Calculated properties

a-Al<sub>2</sub>O<sub>3</sub> with OH coverage of 7.2 nm⁻², C atom (in a molecule with no bond to the surface; bonded to 3 H and Pt; one of 3 alike) of intact adsorbed Pt(MeCp)Me3, 0.90 nm⁻² coverage by r²SCAN ΔSCF on r²SCAN+rVV10 geometries (remark: its lab check passed, but had no case like this; one small patch, and a learned potential made the glass; the surface is metastable, as it has a lower form) -> core-level C 1s binding energy (from the vacuum level of the adsorbate-free surface, calibrated to one measured line) 288.73 eV
O-precovered Ru(0001) (0.25 ML, hcp sites, 2×2), C atom (bonded to 3 H and C; C-C 1.52 Å) of intact adsorbed ZnEt2, 0.57 nm⁻² coverage by r²SCAN ΔSCF on r²SCAN+rVV10 geometries (remark: its lab check passed, but had no case like this; at best metastable, as a reacted form is lower) -> core-level C 1s binding energy (from the Fermi level, calibrated to one measured line) 283.89 eV
Si(100)-(2×1) with every dimer capped by one OH and one H, the OH groups aligned on one side of the row, C atom (in a molecule with no bond to the surface; bonded to 3 H and N; one of 3 alike) of intact adsorbed NMe3, 0.85 nm⁻² coverage by r²SCAN ΔSCF on r²SCAN+rVV10 geometries (remark: the surface is metastable, as it has a lower form) -> core-level C 1s binding energy (from the vacuum level of the adsorbate-free surface, calibrated to one measured line) 290.68 eV
hydroxyl-covered monoclinic ZrO<sub>2</sub>(-111) with a bridging OH density of 4.5 × 10¹⁴ cm⁻², C atom (in C2H6NZr; bonded to 3 H and N; one of 2 alike) of the adsorbed product of the step O-H* + (O)2Zr(NMe2)2* → (O)3Zr(NMe2)* + HNMe2 (earlier: Zr(NMe2)4 binds at O-H and loses NMe2 as HNMe2, then the grafted group loses NMe2 as HNMe2 to another O-H), 0.75 nm⁻² coverage by r²SCAN ΔSCF on r²SCAN+rVV10 geometries (remark: its lab check passed, but had no case like this; the product may have lower forms) -> core-level C 1s binding energy (from the vacuum level of the adsorbate-free surface, calibrated to one measured line) 290.03 eV
bare anatase-phase TiO<sub>2</sub> (101) substrate, C atom (bonded to 3 H and C; one of 2 alike) of intact adsorbed AlMe2(OiPr), 0.86 nm⁻² coverage by r²SCAN ΔSCF on r²SCAN+rVV10 geometries (remark: its lab check passed, but had no case like this) -> core-level C 1s binding energy (from the vacuum level of the adsorbate-free surface, calibrated to one measured line) 289.74 eV
hydroxylated α-cristobalite SiO<sub>2</sub>(101) (single silanols, 4.9 OH/nm²), C atom (in C4H9O2Sb; bonded to 3 H and C; one of 2 alike) of the adsorbed product of the step O-Sb(OEt)2* + H → O-Sb(OEt)(OCHMe)* + H2 (earlier: Sb(OEt)3 binds at O-H and loses OEt as EtOH), 0.61 nm⁻² coverage by HSE06 ΔSCF on r²SCAN+rVV10 geometries (remark: its lab check passed, but had no case like this; the product may have lower forms; less sure, as electrons probably drifted into a level that the hole pulls down) -> core-level C 1s binding energy (from the vacuum level of the adsorbate-free surface, calibrated to one measured line) 290.17 eV
β-Si<sub>3</sub>N<sub>4</sub>(0001) surface with 6.0 OH and 6.0 NH groups per nm², C atom (bonded to 3 H and C; C-C 1.53 Å; one of 2 alike) of intact adsorbed AlEt3, 0.67 nm⁻² coverage by PBEsol ΔSCF on r²SCAN+rVV10 geometries (remark: its lab check passed, but had no case like this; the surface is metastable, as it has a lower form) -> core-level C 1s binding energy (from the vacuum level of the adsorbate-free surface, calibrated to one measured line) 289.74 eV
hydroxylated monoclinic HfO2(-111), with 2.3 terminal OH and 2.3 bridging OH per nm², C atom (in C12H30N4W; bonded to 3 H and C; 2.4 Å above the adsorbate-free surface's top heavy atom; one of 3 alike) of reacted W(NtBu)2(NMe2)2 (turned into C12H31N4OW (with OH from the slab, on Hf and O)), coverage 0.57 per nm² by r²SCAN ΔSCF on r²SCAN+rVV10 geometries (remark: its lab check passed, but had no case like this; other products may be lower) -> core-level C 1s binding energy (from the vacuum level of the adsorbate-free surface, calibrated to one measured line) 289.30 eV
clean (111)-oriented Cu<sub>2</sub>O surface, C atom (in C4H10AlO; bonded to H, O and 2 C) of reacted AlMe2(OiPr) (split into C4H10AlO (on Cu and O) and CH3 (on O)), 0.81 nm⁻² coverage by HSE06 ΔSCF on r²SCAN+rVV10 geometries (remark: its lab check passed, but had no case like this; another termination may be more stable; the surface is metastable, as it has a lower form; includes a rearrangement of the slab; other products may be lower) -> core-level C 1s binding energy (from the vacuum level of the adsorbate-free surface, calibrated to one measured line) 291.92 eV
TiN(111) with a complete NH monolayer at the would-be N positions, C atom (in C7H13N2Ti; bonded to 3 H and N; one of 2 alike) of the adsorbed product of the step N-Ti(C5H5)(NMe2)2* + NH3 → N-Ti(C5H5)(NH2)(NMe2)* + HNMe2 (earlier: TiCp(NMe2)3 binds at N-H and loses NMe2 as HNMe2), 1.08 nm⁻² coverage by PBEsol ΔSCF on r²SCAN+rVV10 geometries (remark: its lab check passed, but had no case like this; an idealized termination; the product may have lower forms; the hole is probably overscreened in this small cell) -> core-level C 1s binding energy (from the Fermi level, calibrated to one measured line) 286.34 eV
clean Ge(100)-p(2×2) surface with asymmetric dimers, C atom (bonded to 2 F and C, and to Ge of the surface; C-F 1.37 Å, C-C 1.50 Å, C-surface Ge 2.05 Å) of intact adsorbed hexafluorobutadiene, 0.78 nm⁻² coverage by HSE06 ΔSCF on r²SCAN+rVV10 geometries (remark: its lab check passed, but had no case like this) -> core-level C 1s binding energy (from the vacuum level of the adsorbate-free surface, calibrated to one measured line) 293.19 eV
hydroxylated (111) surface of bixbyite-type In<sub>2</sub>O<sub>3</sub> with a bridging OH coverage of 3.4 nm⁻², C atom (in C4H10Ga; bonded to 2 H, C and Ga; C-C 1.53 Å, C-Ga 1.98 Å) of the adsorbed product of the step O-H* + GaEt3 → O-GaEt2* + C2H6, 0.56 nm⁻² coverage by PBEsol ΔSCF on r²SCAN+rVV10 geometries (remark: its lab check passed, but had no case like this; the product may have lower forms) -> core-level C 1s binding energy (from the vacuum level of the adsorbate-free surface, calibrated to one measured line) 288.38 eV